Simulation summary

HSE06+SOC predicts that p-type transport in tetragonal BaTiO3 has a S (300 K, doping 1e+18 cm⁻³) of 637 μV K⁻¹, a S (300 K, doping 1e+19 cm⁻³) of 439 μV K⁻¹, a S (300 K, doping 1e+20 cm⁻³) of 246 μV K⁻¹ and a S (300 K, doping 1e+21 cm⁻³) of 74 μV K⁻¹.
HSE06+SOC predicts that holes in CaB2O2(OH)4 (space group C2/c) has a S (300 K, doping 1e+18 cm⁻³) of 705 μV K⁻¹, a S (300 K, doping 1e+19 cm⁻³) of 507 μV K⁻¹, a S (300 K, doping 1e+20 cm⁻³) of 314 μV K⁻¹ and a S (300 K, doping 1e+21 cm⁻³) of 145 μV K⁻¹.
HSE06+SOC predicts that conduction-band electrons in Rb2SnAs2 (space group Ibam, No. 72) has a S (300 K, doping 1e+18 cm⁻³) of -284 μV K⁻¹, a S (300 K, doping 1e+19 cm⁻³) of -121 μV K⁻¹, a S (300 K, doping 1e+20 cm⁻³) of -109 μV K⁻¹ and a S (300 K, doping 1e+21 cm⁻³) of -69 μV K⁻¹.
HSE06+SOC predicts that p-type transport in Sr3AlHO4 (space group I4/mcm, No. 140) has a S (300 K, doping 1e+18 cm⁻³) of 505 μV K⁻¹, a S (300 K, doping 1e+19 cm⁻³) of 311 μV K⁻¹, a S (300 K, doping 1e+20 cm⁻³) of 153 μV K⁻¹ and a S (300 K, doping 1e+21 cm⁻³) of 89 μV K⁻¹.
r2SCAN+SOC gives conduction-band electrons in CdZnTeSe (space group Cc, No. 9) a S (300 K, doping 1e+18 cm⁻³) of -210 μV K⁻¹ and a S (300 K, doping 1e+19 cm⁻³) of -70 μV K⁻¹.
r2SCAN+SOC gives p-type transport in willemite (Zn2SiO4) (remark: The holes are so heavy that they may hop rather than move in bands, which the calculation assumes) a S (300 K, doping 1e+18 cm⁻³) of 662 μV K⁻¹, a S (300 K, doping 1e+19 cm⁻³) of 464 μV K⁻¹, a S (300 K, doping 1e+20 cm⁻³) of 274 μV K⁻¹ and a S (300 K, doping 1e+21 cm⁻³) of 126 μV K⁻¹.
HSE06+SOC gives p-type transport in AgCu3In4Te8 (space group P1, No. 1) a S (300 K, doping 1e+18 cm⁻³) of 438 μV K⁻¹, a S (300 K, doping 1e+19 cm⁻³) of 245 μV K⁻¹, a S (300 K, doping 1e+20 cm⁻³) of 87 μV K⁻¹ and a S (300 K, doping 1e+21 cm⁻³) of 22 μV K⁻¹.
r2SCAN+SOC predicts that conduction-band electrons in HgCd2Te2Se (space group Cmc2_1, No. 36) (remark: The undoped crystal's own electrons and holes change the coefficient by 10 μV/K or more up to 10¹⁸ per cm³ at 900 K, and the second set's often at heavier doping and lower temperature too. Those values hang on the gap, and on giving electrons and holes the same relaxation time. r2SCAN usually makes a gap too narrow. HSE06 gives these bands a gap of 0.78 eV) has a S (300 K, doping 1e+18 cm⁻³) of -146 μV K⁻¹ and a S (300 K, doping 1e+19 cm⁻³) of -47 μV K⁻¹.